DFT results

compound; space group; case; theory; remark; result
antipolar orthorhombic (Pbca) HfO2 with Si on 6.25% of the cation sites and Sn on 6.25% of the cation sites; -; stress-free, one quasi-random Hf28Si2Sn2O64 cell; r2SCAN+rVV10; not checked against measurements; "shortest cell edge in the pseudocubic setting 4.969 Å; intermediate pseudocubic lattice parameter 5.047 Å; length of the longest pseudocubic cell edge 5.182 Å"
Rh(CH2CHCH2)(CO)2(ads) → Rh(CH2CCH2)(CO)2(ads) + H(ads) on RhSi(011) (MnP structure, b < a < c), Si termination, Si precoverage 12.6 nm⁻²; -; 1.58 nm² of surface per periodic cell; RPBE//rev-vdW-DF2; "the barrier may be too high, as the path starts above the reactants' lowest state; the search may have missed a lower arrangement of the layer"; "E_TS − E(gas-phase reactant) 1.51 eV; ΔE_a,app (covered − clean), with gas-phase reference states 0.83 eV"
ordered Ga0.5Al0.5Sb; P-4m2; Ni_Ga, ordered structure, atoms exchanged with the bulk elements; rev-vdW-DF2 with HSE06 band edges; not checked against measurements; "formation energy for E_F in the middle of the band gap 1.36 eV; equilibrium charge state for a mid-gap Fermi level -1 e"
interstitial H in amorphous In-Sn-Zn oxide (In:Sn:Zn = 1:1:1); -; -; r2SCAN; "a learned potential made the glass; not checked against measurements; some of its traps are shallow in r2SCAN, and may ionise in a larger cell"; σ[E(OH + 2 adjacent trapped e⁻) − E(hydride)] across sites for q = -1 0.68 eV
CH3C(CH2)(CH3)NH2 on the (0001) surface of cobalt; -; -; rev-vdW-DF2; -; "d(C_ads–Co_surf), shortest 2.07 Å; d(H_ads–Co_surf), shortest 1.82 Å; d(N_ads–Co_surf), shortest 2.08 Å; internal C-H bond length of the adsorbate 1.15 Å; longest C-C bond length in the adsorbate 1.54 Å; internal C-N bond length of the adsorbate 1.50 Å"
(101)-oriented alpha-cristobalite SiO2 with 4.9 Q3 Si-OH surface sites per nm²; -; band of the torsion of OH bonded to B (one mode per cell) at the reacting site before the step B-O-H* + HfCl4 → B-O-HfCl3* + HCl (earlier: BCl3 binds at O-H and loses Cl as HCl, then H2O replaces the grafted group's Cl with OH, releasing HCl (twice)), cell covering 1.6 square nanometres; PBEsol; "not checked against measurements; rough, from few k-points"; infrared band strength per cell, summed over the two in-plane axes 89 km/mol
Cu; Fm-3m; cleavage through a sheet of P on Cu sites in the (100) plane, P coverage 3.92 atoms nm⁻² or 1 per 4 primitive 1×1 cells, no net cell charge, cleavage through a 1.79 Å interlayer gap; r2SCAN; -; "rigid decohesion energy at an opening of 2.2 Å 2.697 J m⁻²; decohesion energy for complete rigid separation 2.991 J m⁻²"
InAlP2 (P-4m2) with 6.25% of the P sites occupied by Si (1.4×10²¹ cm⁻³); -; ordered alloy, neutral dopants in a periodic supercell, undoped r2SCAN lattice parameters, without SOC; TASK on r2SCAN geometries; not checked against measurements; "Γ→Z conduction valley energy at fraction 0.21 relative to the conduction band edge (undoped host) 0.108 eV; Δ energy of the conduction valley 0.21 of the way from Γ to Z above the CBM, doped vs. undoped 0.006 eV; R-valley energy referenced to the CBM in the undoped host 0.102 eV; doped-minus-undoped energy of the conduction valley at R relative to the conduction band edge 0.038 eV"
polar orthorhombic Hf0.5Zr0.5O2(111) thin film (space group Pca2_1) with iridium (111) top and bottom electrodes shorted together; -; 6 cation planes thick, ordered alloy, fcc Ir strained to fit the film, abrupt single-domain model, polarization counted from cubic fluorite, polarized from bottom to top, with one O vacancy just above cation plane 4 from the bottom (by its place in the cubic fluorite), on a site that is fourfold in the bulk, one per 45 Å², neutral cell; PBEsol with a finer k-mesh on r2SCAN+rVV10 geometries; not checked against measurements; vacancy creation energy referred to O2 at 0 K, with no correction 5.88 eV
MoC; P-6m2; Ir diffusing interstitially; PBEsol on r2SCAN geometries; not checked against measurements; "barrier to migration parallel to the (001) plane 1.27 eV; upper bound on the 3D migration barrier 3.35 eV; formation energy of the highest transition state for Ir migration, referenced to bulk Ir 10.84 eV; energy of the true interstitial relative to the lowest-energy configuration, in which it occupies a host site 0.44 eV; activation energy for migration as a true interstitial, with no stop on a host atom's site 4.76 eV"
C; Fd-3m; interstitial B at the 30° Shockley partial, Burgers vector 1/6⟨112⟩, line along ⟨110⟩, glide plane (111), core structure: glide set, with its core atoms paired along the line, one defect per 10.1 Å of line; HSE06 on r2SCAN geometries; "the same calculation in r2SCAN missed its lab check in Si; the core shifts or is rebuilt, so it depends on the defects' spacing"; "dislocation binding energy for a Fermi level 0.07 eV above the valence band maximum, positive if attractive 6.40 eV; dislocation binding energy for a Fermi level 5.13 eV above the valence band maximum, positive if attractive 7.01 eV"
scission of SiH3CH3* into CH3* and SiH3* on Si-terminated WSi2 (112) in its tetragonal form, precovered with 16.9 F atoms per nm²; -; 1.24 nm² of surface per periodic cell; harmonic transition-state theory on r2SCAN+rVV10//rev-vdW-DF2; "the same calculation in rev-vdW-DF2 missed its lab check on clean surfaces' barriers; the layer has a lower arrangement that the search missed; the barrier may be too high, as the path starts above the reactants' lowest state; the surface itself rearranges; counts from the reactant's rearranged layer; the top may be too high, as its layer is in a higher form than the reactant's; may include a further rebuilding of the surface; only an estimate, as no saddle converged"; log10 of the unblocked reaction probability per gas-surface encounter at 300 °C (no blocking by the layer) -54.9
lone W adatom on the Pd-alloyed Mo(110) surface, with Pd in 25% of top-layer sites; -; -; r2SCAN+rVV10; the added element's arrangement is assumed; "d_min(adatom–Mo) at the saddle point of the lowest-energy hopping path 2.24 Å; adatom z coordinate at the saddle point of the easiest hop, with the clean surface's topmost atom at z = 0 1.69 Å; q_Bader(TS), lowest-barrier hop 0.07 e; magnitude of the Hirshfeld atomic spin population N↑ − N↓ of the adatom at the easiest hop's saddle point 0.00 Bohr magnetons"
hydroxylated wurtzite ZnO(0001), with 5.6 bridging OH per nm²; -; C atom (bonded to 2 H, C and Zn, and to Zn of the surface) of intact adsorbed ZnEt2, coverage 0.92 per nm²; r2SCAN ΔSCF on r2SCAN+rVV10 geometries; "not checked against measurements; the slab has an unscreened polarization field; at best metastable, as a reacted form is lower; a bond of the surface opens"; "C 1s binding energy shift referenced to C bonded to 2 H, C and Zn in gaseous diethylzinc -1.80 eV; initial-state part of the C 1s binding-energy shift relative to C bonded to 2 H, C and Zn in gaseous diethylzinc -0.26 eV; final-state (screening) part of the C 1s shift (relative to C bonded to 2 H, C and Zn in gaseous ZnEt2) -1.54 eV"
WC; P-6m2; dissolved V, chemical potentials bounded by the elemental phases or spontaneous vacancy formation, competing compounds not considered; r2SCAN; this method missed its lab check; "W-rich equilibrium activation enthalpy of diffusion via V_W, with its most stable site as the zero of energy 10.01 eV; equilibrium activation energy for diffusion by the W vacancy mechanism, relative to its most stable site (C-rich limit) 9.55 eV"
ClF3 adsorbed on Cl-terminated Si(111), with one Cl on each top Si atom; -; coverage 0.87 per nm², reacted: split into Cl (on Si), 2 × F (on Si) and SiFCl2 (with Cl2Si from the surface, unbound), 3 Cl-F bonds opened; HSE06-D3//r2SCAN+rVV10; "not checked against measurements; other products may be lower"; reactive adsorption energy from the gas (negative if exothermic) -8.82 eV
reaction N2H4* → NH2NH* + H* on Ru(0001) precovered with 2.0 TMM per nm²; -; 1.02 nm² cell, tmm: trimethylenemethane; r2SCAN+rVV10//rev-vdW-DF2; "the same calculation in rev-vdW-DF2 missed its lab check on clean surfaces' barriers; any barrier to entering the layer is left out"; E_TS − E(gas-phase reactant) -0.75 eV
added oxygen atom in amorphous W2N; -; mean over supercells, 50 % occupancy of the lowest-energy site vs. ideal triplet O2 gas; PBEsol on rescaled r2SCAN geometries; "not checked against measurements; a site's energy may be too low, if the glass itself settled; a cell of the glass isn't fully settled; a most stable site has a host atom moved to another place, and a lower one may have been missed; the glass itself settled at a site, which makes this unsure; a learned potential made the glass"; "gas pressure at 25 °C as log₁₀(p/bar) -107.3; gas pressure at 100 °C as log₁₀(p/bar) -83.8; gas pressure at 400 °C as log₁₀(p/bar) -42.4"
AlN(10-10), with one NH2 on each top Al and one H on each top N; -; "N atom (in C3H10AlN2O; bonded to 2 H and N; accepting 2 H bonds from N) of the adsorbed product of the step N-AlMe(OiPr)* + N2H4 → N-Al(OiPr)(NHNH2)* + CH4 (earlier: AlMe2(OiPr) monomer binds at N-H and loses Me as CH4), coverage 1.08 per nm²"; r2SCAN on r2SCAN+rVV10 geometries; the product may have lower forms; "N Bader charge (ground state) -0.79 e; Bader charge on N in the core-hole state, including the charge of the hole -0.93 e; Bader electron gain ΔN of the adsorbate in response to core ionization (overestimates the transferred charge) 0.15"
MgO; Fm-3m; Au_Mg, spin state with total moment 1 μB for defect charge 0 and 0 μB for defect charge -1; HSE06; -; "configuration-coordinate difference ΔQ between the q = 0 and q = -1 equilibrium geometries 1.67 amu^½ Å; maximum atomic displacement between charge states 0 and -1 0.15 Å"
amorphous Y2Si2O7; -; reaction Si-O + HF → Si-F + H-O of one molecule with one Si-O bond, at one 1.61 Å bond picked for a low transition state, with the attacked Si bonded to 4 O, and the leaving O to 1 Si and 2 Y at angles of 88° and 141° to the bond; PBE0-D3(BJ) on r2SCAN+rVV10 geometries; "a learned potential made the glass; the molecule splits at another bond first; the attacked bond doesn't fully break"; calculated product-state energy gap of the cell at the Gamma point 6.50 eV
Hf; P63/mmc; Ir on Hf's site; r2SCAN; -; "atomic magnetic moment of iridium 0 Bohr magnetons; relaxation volume ΔV_rel -8.1 Å³; shortest Ir-Hf interatomic distance 2.64 Å"
T-phase (P42/nmc) HfO2 (112) film with 8 layers of metal ions and vacuum on both sides; -; hkl in the 3.6 × 3.6 × 5.2 Å cell setting, NH-for-O substitution at 1 per 36 Å² on each face; one-shot HSE06 on r2SCAN+rVV10 orbitals and geometries; "this method missed its lab check; it may have no barrier to the lower form; sensitive to the arrangement of H; only metastable; the k-mesh can miss a band edge"; average bulk-referenced IP of the two surfaces 7.24 eV
Al–N bond cleavage in AlCl2(H2O)-NHAl(OH)2(H2O) (a cluster model of AlN) by HF together with H3O⁺ in aqueous solution; -; reactants plus 3 explicit H2O, preformed etchant complex conc. 1 M, incoming group attaches to the metal first; B3LYP-D4/C-PCM; "this method missed its lab check; the metal has fewer neighbors than in many solids, so may react far more easily than its film; the metal may hold too few waters; ωB97M-V's barriers on metals are below measured ones; forms with a further bridge, which can be much lower, were left out"; ΔG(lower → upper point) at T = 25 °C using the barrier-determining pair from ωB97M-V 42.8 kJ/mol
Si on C's site near the interface of nitrided SiO2 on the polar faces of 4H-SiC; -; 0.4 Å into the 4H-SiC from interface 2, the C face, (000-1), of 4H-SiC against nitrided SiO2, at a site bonded to 1 O + 3 Si; TASK; "one site in one model; one charge is only metastable; includes a wider rearrangement of the stack; not converged with the cell's size; the same calculation in HSE06 missed its lab check"; ε(+2/+1) − E_VBM, 4H-SiC -0.55 eV
indium zinc oxide (amorphous, 1 In per 2 Zn); -; "O atom (bonded to 1 In and 3 Zn; 2.83 Å from the defect) at interstitial H (charge -1; as a hydroxyl; nearest metals Zn at 2.2 Å, Zn at 2.2 Å, Zn at 2.6 Å, In at 2.7 Å and In at 2.9 Å)"; r2SCAN; "such values missed their lab check; a learned potential made the glass; it may ionize in a larger cell; metals trap two of the electrons, and in HSE06 such forms are almost never as stable as charge +1"; "C_Q(¹⁷O) -0.88 MHz; EFG asymmetry parameter η 0.66"
N_O+F near the a-SiO2/a-InGaZnO4 interface (model 2); -; at a depth of 3.5 Å in amorphous InGaZnO4 from interface 1; HSE06; "one site in one model; the defect moves or rebonds away from this site; an unsure charge correction; includes a wider rearrangement of the stack; not checked against measurements"; "F binding energy at fixed charge state q = +6 (free-atom reference, positive = bound) 4.44 eV; E_bind of F (isolated-atom reference, positive = stable against loss of the atom), E_F at the amorphous InGaZnO4 VBM 2.60 eV"
HfZrO4; P21; C on Hf's site, an ordered alloy; r2SCAN; this charge state isn't settled; "nearest-neighbour distance d_NN of C (neighbour: O), charge +4 1.27 Å; carbon displacement from the lattice site in the +4 charge state 1.31 Å"
silicon nitride wet-etch step in which aqueous H3O⁺ breaks the Si-N bond of the model cluster SiF3-N(SiH3)2 by acid hydrolysis; -; 6 extra explicit H2O, [etchant] = 1 M, associative pathway; ωB97M-V/SMD//B3LYP-D4; "this method missed its lab check; in ωB97M-V/SMD it lies below a neighboring minimum, so is no barrier from that side; probably too high, as the hydronium must stay beside the bond"; Gibbs energy ΔG of transition state 2 (transfer of hydrogen) relative to the infinitely separated reactants at 25 °C 22.8 kJ/mol
zinc-blende GaP; F-43m; Ir on Ga's site, net spin 0 μB at charge 0 and 1 μB at charge -1, in a metastable form at charge -1; HSE06; the spin is unsure; "configuration-coordinate difference ΔQ between the q = 0 and q = -1 equilibrium geometries 1.81 amu^½ Å; maximum atomic displacement between charge states 0 and -1 0.09 Å"
bare NiAl(110); -; ordered monolayer of the phosphonic acid C10H6F17O3P (R-PO(OH)2 → RPO3H* + ½ H2, R = 1H,1H,2H,2H-perfluorodecyl), 2.47 molecules per nm², 2 per cell; rev-vdW-DF2; this kind of calculation missed its lab check; monolayer height, measured from the uncoated surface's highest atom to the molecules' highest atom with H omitted 12.1 Å
shorted metal-ferroelectric-metal structure of Pca2_1 ZrO2(001) with Ti-terminated TiN(111) as top and bottom electrodes; -; 8 cation planes thick, rock-salt TiN strained to fit the film, abrupt single-domain model, polarization counted from cubic fluorite, with 1/2 F added for each outermost cation at its top interface, polarized toward the top interface; TASK on r2SCAN+rVV10 geometries; "not checked against measurements; a band edge is near the Fermi level in r2SCAN+rVV10, so carriers may spill into the film in the reference capacitor; electrons in the film probably pin an interface's barrier in the reference capacitor"; top-interface n-type SBH change from its stoichiometric value 0.85 eV